Calculated properties

AlLa$_3$MgS$_7$ in P6$_3$; HSE06 (remark: doubtful: it includes the strain energy of another functional's geometry); formation enthalpy -2.09 eV/atom
Ba2AgPd3Zn4 in C222; PBEsol; formation enthalpy -0.39 eV/atom
SiSb$_2$Te$_4$ in R$\bar{3}$m; LDA (remark: doubtful: it includes the strain energy of another functional's geometry); formation enthalpy -0.02 eV/atom
Sn$_2$TaSSe$_5$ in Cm; PET-OMat-S (machine-learned potential) (remark: doubtful: it includes the strain energy of another functional's geometry); formation enthalpy -0.47 eV/atom